Ba₂₄Rh(BO₃)₈P₇ [P3̄m1] / DFT-HSE06 / computed band gap with spin-orbit coupling 2.08 eV
ZnIn₂GeN₄ [I4̄] / DFT-r2SCAN / formation energy -0.18 eV per atom
t-HfO₂, ion: O, by: vacancy, directions: 3 / HSE06 (on a learned potential's structures, which DFT didn't relax again where its forces were small, with any size correction from that potential's own relaxations, and in HSE06's lattice) (remark: here with no correction for the supercell's size) / migration barrier for O by vacancies in all three directions, by HSE06 0.69 eV
Hf2CuGaGe2 [Immm] / DFT-r2SCAN / volume 16.6 Å³ per atom